With r²SCANh, we obtain for HgZn2SeTe2 [P3m1] (+4.5% biaxial strain in the (10-10) plane) a theoretical band-gap energy of 0.62 eV.
With DFT (PBE), we obtain for ordered GeS₀.₂₅Se₁.₇₅ [C2] (under biaxial strain of +0.5% in the (010) plane) (remark: doubtful) a harmonic mean of the directional hole effective masses of 0.538 m_0.
With r²SCAN+rVV10, we obtain for Sn₄PtSe₁₀ [P3̄m1] (uniaxial strain ∥ [112̄0]: +1%) an avg. transverse strain ε_T of -0.373 %.
With MACE-MPA-0 (machine-learned potential), we obtain for Ge₄SSeTe₂ [Cm] (remark: doubtful: it includes the strain energy of another functional's geometry) an E_f of -0.13 eV atom⁻¹.
Calculations on PbMgSeTe [P3m1] (3 GPa) with DFT (PBEsol) yield a length of lattice vector a of 4.158 Å, a length of lattice vector c of 8.409 Å, a mass per unit volume of 5.779 g/cm³, a mean nearest-neighbour distance of 2.696 Å, a shortest center-to-vertex distance in the Pb coordination polyhedron of 2.964 Å and a first-shell Pb bond distance (max.) of 3.146 Å.
Calculations on IrCu2 [I4/mmm] (-1% biaxial strain in the (110) plane) with AM05 yield a mean density of states in a window of roughly ±0.2 eV centred on E_F of 0.890 states/eV per atom, a ⟨v_F⟩ of 3.767 10⁵ m/s, a strain-induced change in total energy of 2.053 meV atom⁻¹ and a mean in-plane stress σ_∥ (positive = tensile) of -2.682 GPa.
With PBE+U, we obtain for Ba₅V₂SbO₁₀ [Cm] an E_f of -2.81 eV atom⁻¹.
Calculations on ordered Hf₀.₂₅Zr₀.₇₅O₂ [I4̄2m] (under biaxial strain of -1.5% in the (110) plane) with DFT (PBEsol) yield a strain perpendicular to the (110) plane of 1.214 %.
With DFT (PBEsol), we obtain for CaMg₃ [Fm3̄m] a mean density of states in a window of roughly ±0.2 eV centred on E_F of 0.558 states/eV per atom and a ⟨v_F⟩ of 6.361 10⁵ m/s.
Calculations on YInN₂ [P4/mmm] with MACE-MPA-0 (machine-learned potential) yield a B_0 of 148 GPa.
Calculations on CaZrO₃ [Cm] with vdW-DF2 yield an effective mass of electrons of 1.23 m_0.
With PET-OMat-S (machine-learned potential), we obtain for Y₂ScAsN₄ [Pmm2] a V/N of 15.6 Å³/atom.
Calculations on ordered NiGe₀.₅Si₀.₅ [Pmn2₁] with PET-OMat-S (machine-learned potential) (remark: without LO-TO splitting) yield an ω_max(Γ) of 383 cm⁻¹.
With DFT (PBEsol), we obtain for GaAl3O6 [Cm] (-0.75% biaxial strain in the (001) plane) (remark: doubtful) a harmonic mean of the directional hole effective masses of 3.323 m_0.
Calculations on Mg₂TiSnO₆ [R3] with rigid-ion Morse (force field) (remark: without LO-TO splitting) yield an ω_max(Γ) of 772 cm⁻¹.
With PW91, we obtain for ordered In₀.₅Ga₀.₅N [P3m1] a harmonic mean of the directional hole effective masses of 0.168 m_0.
With PBE+D3(BJ), we obtain for Al₄P₂BiSb [Pmm2] (uniaxial strain ∥ [010]: +1.2%) a theoretical band-gap energy of 0.21 eV.
With MS2, we obtain for ordered MoS₀.₅Se₁.₅ [P6̄m2] (+1.5% equibiaxial strain in (0001), other strain components zero) a harmonic mean of the directional hole effective masses of 1.004 m_0.
With DFT (PBE), we obtain for Pb2YInTe5 [P21] a theoretical band-gap energy of 1.15 eV.
Calculations on MgHfTiO₅ [Amm2] with DFT (PBEsol) yield an E_f of -3.18 eV atom⁻¹.
With SevenNet-l3i5 (machine-learned potential), we obtain for Li₂BiSbS₄ [Pmma] an E_f of -0.65 eV atom⁻¹.
Calculations on CoIrSi4 [R-3m] with DFT (PBE) yield a mass per unit volume of 7.084 g/cm³, a mean nearest-neighbour distance of 2.354 Å, a length of lattice vector a of 3.878 Å, a length of lattice vector c of 39.26 Å and an average nearest-neighbor distance at the 8-coordinate Ir site of 2.468 Å.
Calculations on In₄GaAs₃Sb₂ [Cm] (under biaxial strain of +1.6% in the (010) plane) with DFT (PBEsol) yield a first-shell Sb bond distance (max.) of 2.842 Å and a strain perpendicular to the (010) plane of -1.035 %.
Calculations on zinc blende Si₀.₅Ge₀.₅ with PET-MAD-S 1.6 (machine-learned potential) yield a B_0 of 78 GPa.